First-principles data

Task: estimate the DFT (PBE) result for Sn substituting for Ga (4-fold site) in RbGa3 in F222 (1 in 18).
Answer: lattice parameter a 9.201 angstrom, lattice constant c 15.46 angstrom and average of the 4 shortest interatomic distances from the doping site 2.732 angstrom

Task: estimate the DFT (PBEsol) result for indium gallium aluminum phosphide (InGaAlP$_3$) in P3m1.
Answer: lattice parameter a 3.942 angstrom and lattice constant c 19.54 angstrom

Task: estimate the DFT (PBEsol) result for NbTi3C4 in Pmmm.
Answer: lattice parameter a 3.070 angstrom, b-axis lattice constant 4.335 angstrom and lattice constant c 6.132 angstrom

Task: estimate the DFT (PBE) result for Na substituting for Hf (site 2 of 2) in Hf2TiNbN4 in Pmn21 (25% Na).
Answer: lattice parameter a 3.069 angstrom, b-axis lattice constant 10.72 angstrom, lattice constant c 5.329 angstrom, average of the 6 shortest interatomic distances from the doping site 2.318 angstrom and change in average atomic volume -0.002 %